First-principles data

nickel monosilicide (space group Pnma) (MnP-type phase, cell edges b < a < c, uniaxial strain ⊥ (100), laterally clamped) was studied in DFT-PBEsol (remark: not well converged with the k-mesh, so an early peak may not be real), where its true axial stress σt under 1.2% tensile strain equals 3.53 GPa, its true axial stress σt under 3% tensile strain equals 8.07 GPa, its true axial stress σt under 6% tensile strain equals 14.1 GPa, its true axial stress σt under 9% tensile strain equals 19.5 GPa, its true axial stress σt under 12% tensile strain equals 23.3 GPa and its true axial stress σt under 15% tensile strain equals 26.4 GPa. Within DFT (r2SCAN), H-substituted In2O3 (Ia-3, 4.17% of the O sublattice, dopant concentration 1.9×10²¹ cm⁻³) (neutral dopants in a periodic supercell, undoped r2SCAN lattice parameters, without SOC) (remark: not checked against measurements) is found to have an energy shift upon doping of the lowest component of the split valence band maximum of -0.101 eV, a spectral weight carried by the lowest component of the split valence band maximum of 32 %, a change in energy with doping of the next-to-lowest level arising from valence band edge splitting of -0.011 eV and a spectral weight of the second-lowest sublevel of the split valence band edge of 59 %. Within DFT (r2SCAN), interstitial Cl in Pt (space group Fm-3m) (most stable site, Cl next to 4 Pt) (remark: run without spin, though r2SCAN would give the crystal moments) is found to have a d_min(Cl-Pt) of 2.15 Å and a distance from Cl to the nearest ideal Pt lattice site of 1.71 Å. F⁻-induced Si-Ge bond rupture with NH4⁺ present in the Si(GeH3)(OH)2-GeH3 cluster model of SiGe in aqueous media (microsolvated by 3 additional H2O, c(preassociated etchant) = 1 mol/L, associative path) was studied in LC-ωPBE-D3(BJ)/SMD//B3LYP-D4 (remark: this method missed its lab check; the change with temperature is unreliable; ωB97M-V's barriers for Ge and SiGe are far above those from measured etch rates), where its log10 of the reaction rate per bond in 1/s from the Eyring equation at 80 °C with the preassociated etchant complex at 1 M equals 3.2. Within DFT (r2SCAN), H interstitial in amorphous In-Ga-Zn-O (In:Ga:Zn = 3:1:1) (mean over samples, EF = E_CBM, vs. ½H2) (remark: a learned potential made the glass; not checked against measurements) is found to have a formation energy at the most stable site in charge state +1 of -1.48 eV and a formation energy of the charge -1 defect at its most stable site, with only hydrides counted in the -1 state of 1.12 eV. Within optB88-vdW//r2SCAN+rVV10, the reaction Ta(NMe2)5 → C10H29N5Ta* + H* (by C-H scission; Ta(NMe2)5 = pentakis(dimethylamido)tantalum) at a full inhibitor layer of aniline (bound by aniline → C6H6N* + ½ H2; 1.9 per nm²) on bare Ru(0001) (1.57 nm² cell) (remark: not checked against measurements; a product has no bond to the surface, and might desorb) is found to have a final-state energy with products adsorbed, relative to reactants at infinite separation of -0.58 eV. Within CCSD(T)//ωB97X-D3(BJ), gaseous CFBr2 (name: dibromofluoromethyl radical) is found to have an IP_ad of 8.01 eV. Within transition-state theory on r2SCAN+rVV10, the reaction O-H* + acetone → O-(acetone·H)* on a-Al2O3 with an OH site density of 7.2 sites/nm² (at a gas pressure of 10 Pa, in a 1.11 nm² simulation cell) (remark: this method missed its lab check on sticking probabilities; includes a surface proton's move; one patch of a glass that a learned potential made; the slab has a lower form; with estimated vibrations) is found to have a log10 of the forward prefactor in s⁻¹ at 250 °C, with the adsorbed state as the initial state of 12.0 and a log10 of the first-order rate constant for reaction of the adsorbed species, in s⁻¹, at 250 °C of 1.2. Within PW6B95-D3(BJ)//ωB97X-D3(BJ), the gas-phase oxidative addition NbCp(CO)3 + H2 → NbH2Cp(CO)3 (remark: the same calculation in ωB97M-V missed its lab check on transition metals' reaction enthalpies) is found to have a reaction enthalpy ΔHr (298 K) of -72.9 kJ mol⁻¹. Tellurium on a lattice site (TeSi) in diamond cubic elemental silicon (charge +1, spin 1/2, about Td symmetry, nucleus: Si with 4 Si at 2.35 to 2.36 Å, 3.64 Å from the atom with the most spin, mean of 12 alike) was studied in r2SCAN on HSE06 geometries (remark: probably depends on the cell's size; sensitive to the k-mesh; the isotropic part lacks core polarization), where its isotropic hyperfine constant a(²⁹Si) equals -5.83 MHz and its anisotropic ²⁹Si hyperfine constant b (A∥ = a + 2b) equals -0.30 MHz. The reaction O-H* + Hf(OtBu)4 → O-Hf(OtBu)3* + tBuOH (Hf(OtBu)4 = tetrakis(tert-butoxo)hafnium) on a-Ta2O5 with an OH site density of 4.7 sites/nm² (slab cell with a surface area of 1.27 nm²) was studied in r2SCAN+rVV10 (remark: not checked against measurements; one patch of a glass that a learned potential made; the slab has a lower form), where its final-state energy with products adsorbed, relative to reactants at infinite separation equals -2.33 eV, its ΔE_rxn (separated reactants → separated products) equals -1.32 eV and its desorption energy of the gaseous by-product equals 1.01 eV. Au on Hf's site in monoclinic HfO2 (space group P21/c) (charge -2, spin 1/2, about C1 symmetry, nucleus: O with 3 Hf at 2.13 to 2.18 Å and 1 Au at 2.23 Å, 2.23 Å from the atom with the most spin) was studied in r2SCAN on HSE06 geometries, where its ¹⁷O quadrupolar coupling constant CQ equals -2.42 MHz and its ∫(ρ↑ − ρ↓) dV over the atom's Voronoi cell equals 0.124 electrons. the gas-phase dissociative ionization e⁻ + Pt(CO)2 → Pt(CO)⁺ + CO + 2 e⁻ was studied in PBE0-D3(BJ)//ωB97X-D3(BJ) (remark: not checked against measurements), where its thermochemical threshold at 0 K equals 11.36 eV. Within a collision-limit estimate on CCSD(T)//PBE0-D3(BJ), the gas-phase reaction TiCl(OMe)3 → Ti(OMe)3 + Cl (remark: not checked against measurements) is found to have a log10 k∞ (s⁻¹), upper bound, 200 °C of -27.1, a log10 k∞ (s⁻¹), upper bound, 300 °C of -19.0 and a log10 k∞ (s⁻¹), upper bound, 400 °C of -13.4. Within hybrid DFT (HSE06), interstitial aluminum (Al(i)) in zinc-blende GeSi (space group F-43m) (ordered cell, defect charge +1) (remark: from a small supercell, whose images affect the defect strongly) is found to have an Al–Si interatomic distance (4 closest Si neighbours) of 2.50 Å, an Al–Si stretching force constant for the 4 nearest Si neighbors of 4.8 eV/Å², an Al–Ge interatomic distance (6 closest Ge neighbours) of 2.83 Å and an Al–Ge stretching force constant for the 6 nearest Ge neighbors of 2.0 eV/Å². Within DFT-PBEsol, antipolar orthorhombic (Pbca) HfO2 with Si on 6.25% of the cation sites (clamped to the polar phase's (111) plane at -3% biaxial strain, in its own lowest orientation, one quasi-random Hf30Si2O64 cell) (remark: not checked against measurements) is found to have a smallest pseudocubic lattice constant of 4.933 Å, a length of the middle pseudocubic axis of 4.990 Å and a largest pseudocubic lattice parameter of 5.151 Å.